First-principles data

1. aluminium nitride (AlN), vacancy-Hf pair (V_N–Hf_Al), ground-state structure at each charge state q: r2SCAN meta-GGA (remark: not checked against measurements) trap level Et − Ev (0/-) 3.75 eV, linear pressure coefficient of ε(0/-1) − E_VBM 7 meV/GPa, pressure coefficient of EC − ε(0/-1) 35 meV/GPa
2. Si on W's site beside a vacancy of Se in free-standing monolayer 2H-WSe2: r2SCAN+rVV10 + spin-orbit coupling (remark: such values missed their lab check) trap level Et − Ev (+/0) -0.13 eV, trap depth Ec − Et (+/0) 1.54 eV, (+1/0) transition level referenced to vacuum -5.22 eV, trap level Et − Ev (0/-) 0.78 eV, trap depth Ec − Et (0/-) 0.63 eV, (0/-1) transition level referenced to vacuum -4.31 eV